Formula & Space group & System & Functional & Remark & Principal ¹³C hyperfine value (smallest in size) [MHz] & Principal ¹³C hyperfine value (middle in size) [MHz] & Principal ¹³C hyperfine value (largest in size) [MHz] & Core-polarization part of the isotropic ¹³C hyperfine coupling [MHz] \\
\hline
4H-SiC & P63mc & B on C's site, 4H polytype, charge +1, spin 1, on the quasi-cubic site of C, about Cs symmetry, nucleus: C with 4 Si at 1.88 to 1.90 Å, 3.09 Å from the atom with the most spin, mean of 4 alike & HSE & the ground state is unsure & 0.53 & 2.29 & 12.4 & -4.85 \\